Computed values

HSE run on wurtzite AlN [No. 186], germanium–gallium defect pair (Ge_Al–Ga_Al), charge 0, spin 1/2, about Cs symmetry, nucleus: Al with 4 N at 1.86 to 1.89 Å, 3.19 Å from the atom with the most spin (remark: this charge is never the stable one; the isotropic part lacks core polarization) finished: ²⁷Al Fermi contact coupling A_iso = 21.5 MHz, ²⁷Al dipolar hyperfine coupling b (A∥ = a_iso + 2b) = 2.09 MHz
DD-PBE0 on HSE06 geometries run on α-Al2O3 [No. 167], zirconium–magnesium defect pair (Zr_Al–Mg_Al), charge +1, spin 1/2, about C1 symmetry, nucleus: Al with 6 O at 1.85 to 1.96 Å, 1.94 Å from the atom with the most spin (remark: the isotropic part lacks core polarization) finished: ²⁷Al Fermi contact coupling A_iso = -14.0 MHz, ²⁷Al dipolar hyperfine coupling b (A∥ = a_iso + 2b) = 0.88 MHz